{"formula": "Na2Pt4Sb3", "sg": "Cmce", "case": "(111) surface", "xc": "DFT (r2SCAN)", "work function [eV]": 3.6}
{"formula": "SrGe2 (strontium germanide)", "sg": "I41/amd", "case": "(114) slab", "xc": "DFT (r2SCAN)", "work function [eV]": 3.4}
{"formula": "Ti3Pt2Zn intermetallic", "sg": "P-3m1", "case": "(01-12) slab", "xc": "DFT (r2SCAN)", "work function [eV]": 4.0}
{"formula": "Tl2PdSe2 (thallium palladium selenide)", "sg": "Pbam", "case": "(110) slab", "xc": "DFT (r2SCAN)", "work function [eV]": 3.6}
{"formula": "ThRu2Ge2 (thorium ruthenium germanide)", "sg": "I4/mmm", "case": "(105) slab", "xc": "r²SCAN+rVV10", "work function [eV]": 3.8}
{"formula": "Au3In", "sg": "Pmmn", "case": "(001) surface", "xc": "DFT (r2SCAN)", "work function [eV]": 4.9}
{"formula": "HfNiSi (hafnium nickel silicide)", "sg": "Pnma", "case": "(013) slab, spin-paired calculation", "xc": "DFT (r2SCAN)", "work function [eV]": 4.2}
{"formula": "Cu8Ga intermetallic", "sg": "I4/mmm", "case": "(301) slab", "xc": "DFT (r2SCAN)", "work function [eV]": 4.9}
{"formula": "Pd8Ge (palladium germanide)", "sg": "I4/mmm", "case": "(411) slab", "xc": "r²SCAN+rVV10", "work function [eV]": 5.0}
{"formula": "In3Se4 (indium selenide)", "sg": "R-3m", "case": "(0001) slab", "xc": "r²SCAN+rVV10", "work function [eV]": 5.2}
{"formula": "SrRuO3 (strontium ruthenium oxide)", "sg": "Pnma", "case": "(100) slab", "xc": "DFT (r2SCAN)", "work function [eV]": 4.4, "measured": "SrRuO3 (Pnma): work function = 5.3 eV"}
{"formula": "hcp Ag(20-21)", "sg": "P63/mmc", "xc": "DFT (r2SCAN)", "work function [eV]": 4.3, "measured": "Ag (Fm-3m): work function = 4.52 eV"}
{"formula": "La3Bi2Se", "sg": "P-3m1", "case": "(10-13) surface", "xc": "DFT (r2SCAN)", "work function [eV]": 3.0}
{"formula": "Ti6ON2(2-1-11)", "sg": "P-31m", "xc": "DFT (r2SCAN)", "work function [eV]": 4.0}
{"formula": "HfZr2C3", "sg": "P-3m1", "case": "(10-12) surface", "xc": "DFT (r2SCAN)", "work function [eV]": 4.1}
{"formula": "NaPrPb", "sg": "P63/mmc", "case": "(10-10) surface", "xc": "DFT (r2SCAN)", "work function [eV]": 1.9}
{"formula": "Hf3TaN2 (hafnium tantalum nitride)", "sg": "Cmcm", "case": "(011) slab", "xc": "DFT (r2SCAN)", "work function [eV]": 4.1}
{"formula": "tetradymite-type Hf2PTe2(0001)", "xc": "r²SCAN+rVV10", "work function [eV]": 5.0}
{"formula": "Sc2ZrCo9 intermetallic", "sg": "R-3m", "case": "(01-18) slab", "xc": "DFT (r2SCAN)", "work function [eV]": 4.1}
{"formula": "tetragonal tungsten bronze Sr3Nb5O15(001)", "xc": "DFT (r2SCAN)", "work function [eV]": 2.5}
{"formula": "YCuSb2 (yttrium copper antimonide)", "sg": "P4/nmm", "case": "(001) slab", "xc": "DFT-PBEsol", "work function [eV]": 4.7}
{"formula": "LiSc3Ru2 intermetallic", "sg": "P-3m1", "case": "(10-10) slab", "xc": "DFT (r2SCAN)", "work function [eV]": 3.0}
{"formula": "Zr2AlN", "sg": "P63/mmc", "case": "(10-10) surface", "xc": "DFT (r2SCAN)", "work function [eV]": 3.6}
{"formula": "Ru3Os", "sg": "P63/mmc", "case": "(10-10) surface", "xc": "DFT (r2SCAN)", "work function [eV]": 4.8}